Calculated properties

- Cu2HgSnTe2S2 (C2): r2SCAN V/N 25.5 Å^3/atom
- NaLi2PS4 (I-42m): r2SCAN V/N 20.0 Å^3/atom